Computed values

Within TASK, Ga vacancy near the pseudomorphic Al0.5Ga0.5N/GaN(0001) interface (Al0.5Ga0.5N side of interface 2, which is the N-polar (000-1) face of GaN, 6.0 Å in, 4 N nearest neighbours) (remark: one site in one model; one charge is only metastable; the defect moves or rebonds away from this site; the same calculation in HSE06 missed its lab check) is found to have a thermodynamic charge transition level ε(+3/0) referenced to the GaN valence band maximum of -0.28 eV. Within ωB97X-D3(BJ), gaseous Mo(C6H6)(CO)3 (name: (benzene)tricarbonylmolybdenum) is found to have a distance from the Mo centre to the nearest ligand C atom of 1.984 angstrom, a maximum centre-to-ligand Mo–C distance of 2.323 angstrom, a θ(C–Mo–C) of 88 deg and a C-Mo-C6H6 angle of 127 degrees.